surface-hydroxylated m-HfO₂(-111) (2.3 OH_t and 2.3 OH_br per nm²), Hf atom (in C16H41HfN4; bonded to 4 N, and to O of the surface) of reacted Hf(NEt2)4 (turned into C16H41HfN4 (with H from the slab, on O)), θ = 0.57 nm⁻²
functional: HSE06 ΔSCF on r²SCAN+rVV10 geometries
remark: its lab check passed, but had no case like this; other products may be lower; less sure for a transition metal in a compound
ΔBE(Hf 4f7/2) vs. the substrate peak: -1.23 eV